Simulation summary

Crystal; Space group; System; expt.; Theory; Remark; Conduction band minimum below the vacuum level [eV]
TlBiCl4; Cmmm; (010) surface plane, 15.2 Å thick film; -; DFT-PBEsol; -; 4.70
ZnSiO3 (zinc metasilicate); C2/m; (100) surface plane, 11.8 Å thick film; -; HSE06@PBE; -; 4.68
InS (indium monosulfide); P63/mmc; 2D slab, thickness 1 layer; -; PBE+D3(BJ); -; 4.52
In3Ga2P4As; R3m; (11-20) surface plane, 8.2 Å thick film; -; DFT (LDA); -; 4.00
CsCl-type cesium iodide; Pm-3m; (110) surface plane, 12.7 Å thick film; CsI (Pm-3m): electron affinity = 0.1 eV; PBE0@PBE; -; 0.87
InAl2As3; P3m1; (11-20) surface plane, 4.2 Å thick film; -; DFT-PBE; -; 3.63
SiGe; P-6m2; (11-20) surface plane, hydrogen-terminated film, 5.9 Å thick; -; DFT-PBE; -; 3.12
Ta2O5 (tantalum pentoxide); Cmmm; (010) surface plane, 6.6 Å thick film; Ta2O5 (phase not stated): electron affinity = 3.2 eV; DFT-PBE; -; 3.66
In3Ga3Se4Te2; Cm; 2D slab, layer count 2; -; DFT (LDA); doubtful; 4.54
LiGaAsI; R3m; (11-20) surface plane, 8.3 Å thick film; -; HSE06@PBE; -; 3.53
AlN; -; (11-20) film, about 11 Å thick; -; DFT-PBE; -; 2.82
K3P (potassium phosphide); P63/mmc; (0001) surface plane, 15.2 Å thick film; -; DFT-PBEsol; -; 1.88